Simulation summary

Rh2AgSn2 (P4/mbm), (100) surface, 11.3 Å film | PBEsol | density of states within about 0.2 eV of the Fermi level 0.562 states/eV per atom
orthorhombic Ca2HFBrCl (I212121) | rVV10 | bulk modulus 33 GPa
monoclinic Hg2TeBr3 (P21/c), Te_{Hg} (q = 0) (4-fold site), 24-atom cell, from the pure elements | PET-OMat-S+D3(BJ) (machine-learned potential) | defect formation energy 1.16 eV
cubic intermetallic MgNi4Zn (F-43m), Ag_{Zn}, 1 in 4 | LDA | density of states within about 0.4 eV of the Fermi level 0.949 states/eV per atom
orthorhombic barium gold indium antimonide (Ba2Au4In3Sb) (C222), Cd_{In} (5-fold site), 1 in 9 | r2SCAN+rVV10 | density of states within about 0.4 eV of the Fermi level 0.481 states/eV per atom
tetragonal intermetallic Cu8Al (I4/mmm), (110)-oriented surface, 10.8 Å film | TM (remark: doubtful) | density of states within about 0.2 eV of the Fermi level 0.398 states/eV per atom
tetragonal intermetallic MoPt3Cu2 (P4/mmm) | EAM (force field) | lowest optical phonon at the zone centre (negative if imaginary) 55.65 cm⁻¹
PbTi3O7 (P21/m), Sb substituting for Ti (site 3 of 3), 1 in 12 | r2SCAN+rVV10 | net spin moment of the cell 1 μB | largest spin moment on one atom 0.127 μB
YSc2Pd3 (P4/mmm), (110) surface, 7.1 Å film | HSEsol | density of states within about 0.2 eV of the Fermi level 0.496 states/eV per atom
cubic intermetallic HfCu4Al (F-43m), Au_{Cu}, 1 in 16 | r²SCAN | lattice constant a 6.934 Å | mean distance from the doped site to its 6 nearest neighbours 2.551 Å | change in volume per atom 2.314 %
tetragonal intermetallic CaPd2Zn2 (I4/mmm) | r²SCAN | density of states within about 0.4 eV of the Fermi level 0.316 states/eV per atom
tetragonal intermetallic Ti2TaMn3 (P4/mmm) | r²SCAN | energy of formation -0.08 eV per atom
intermetallic CaY2Ru, thin (110)-oriented layer, about 10 Å thick (on the ordered crystal's own axes), with Sr for the outermost Ca | HSE06 | calculated band gap 0.00 eV
monoclinic Ge2C (P21), V_{C} (q = 0) (site 2 of 2), 24-atom cell, Ge-rich | r²SCAN | defect formation energy 2.51 eV
monoclinic titanium iridium germanide (Ti2IrGe2) (C2/m), As_{Ge} (4-fold site), 1 in 12 | PET-OMAD-S (machine-learned potential) | substitution energy 0.22 eV
monoclinic InSeF (C2/m), free-standing 2D crystal, 1 layer | WC | calculated band gap 1.92 eV
tetragonal hafnium tantalum germanide (Hf2TaGe2) (P4/mbm), V_{Ta} (q = 0), 30-atom cell | LAK | density of states within about 0.4 eV of the Fermi level 0.411 states/eV per atom
monoclinic MgAgSe2O6 (C2/m), O_{i} (q = 0), 30-atom cell | r²SCAN | largest shift of a host atom 0.247 Å
tetragonal sodium silver indium telluride (NaAgIn2Te4) (I-42m) | PBEsol (remark: doubtful: the gap is so narrow that the bands may be inverted) | hole mass (harmonic mean over directions) 0.147 m_e
orthorhombic cesium rubidium iodide (CsRb4I5) (Immm) | PBEsol | lowest optical phonon at the zone centre (negative if imaginary) 21.16 cm⁻¹
trigonal gallium aluminum arsenide (GaAlAs2) (P-3m1), Zn_{Ga}, 1 in 9 | optPBE-vdW (remark: doubtful: it includes the strain energy of another functional's geometry) | substitution energy 0.11 eV
orthorhombic intermetallic Ta6W5Al (Immm), (001)-oriented surface, 6.8 Å film | r²SCAN | mean distance to the nearest neighbour 2.735 Å | distance between the film's outermost nuclei 4.533 Å | shortest distance between two atoms 2.679 Å
trigonal barium indium tungsten oxide (Ba3In2WO9) (P-3m1), V_{Ba} (q = 0) (site 2 of 2), 45-atom cell | HSE06 | calculated widest gap near the Fermi level 3.124 eV | calculated gap between filled and empty levels 0.720 eV | net spin moment of the cell 2 μB | largest spin moment on one atom 0.502 μB
NdRu2Ge2 (I4/mmm) | TASK | density of states within about 0.2 eV of the Fermi level 0.399 states/eV per atom
orthorhombic NiPt3Ag2Cu2Al8 (Fmm2) | r²SCAN | energy of formation -0.42 eV per atom
rhombohedral intermetallic Ba3CaNi (R-3m), Cu_{Ni}, 1 in 7 | r²SCAN | substitution energy -0.10 eV
tetragonal strontium calcium indium nitride (Sr2CaInN) (P4/mmm), Zr_{Sr}, 1 in 16 | PBEsol | density of states within about 0.4 eV of the Fermi level 0.754 states/eV per atom
Fe6Pt2PdNi (P4mm) | SOGGA (remark: doubtful: it includes the strain energy of another functional's geometry) | energy of formation -0.05 eV per atom
hexagonal intermetallic Sr6RhGa2 (P-62m), (10-10)-oriented surface, 15.3 Å film | r2SCAN+SOC | work function 2.42 eV
tetragonal intermetallic Ni4Cu (I4/m) | HSE06 | calculated band gap 0.00 eV
monoclinic Cu2CdGeS3Se (Cm), (010)-oriented surface, 7.8 Å film | HSE06 | ionization potential 6.41 eV
orthorhombic intermetallic LaRhSn2 (Cmcm), (001)-oriented surface, 6.9 Å film | PBEsol | calculated band gap 0.00 eV